Computed values

Compound & Symmetry & Functional & Remark & Highest zone-center phonon [cm-1] \\
\hline
ScCu2Zn & P4/mmm & BEEF-vdW & without LO-TO splitting & 213 \\
CsCdCoH6 & P312 & GGA-PBEsol & without LO-TO splitting & 1893 \\
Y5Mn3Sb8 & R-3m & MACE-MPA-0 (machine-learned potential) & without LO-TO splitting & 190 \\
Ta5NbC2As2 & Amm2 & PET-OMat-S (machine-learned potential) & without LO-TO splitting & 720 \\
NaAgMnH6 & F-43m & MACE-MPA-0 (machine-learned potential) & without LO-TO splitting & 1763 \\
AuNiP & P4/nmm & MACE-MPA-0 (machine-learned potential) & without LO-TO splitting & 292 \\
La2Rh2PdGa3 & Amm2 & PET-MAD-S 1.6 (machine-learned potential) & without LO-TO splitting & 236 \\
Sr2Se3 & P-1 & HSE & without LO-TO splitting & 165 \\